First-principles data

Formula; Space group; System; Theory; Substitution energy E_sub [eV]
cubic InCu4Sc; F-43m, cubic; nickel-for-copper substitution (NiCu), 1-in-16 replacement; r2SCAN+rVV10; 0.0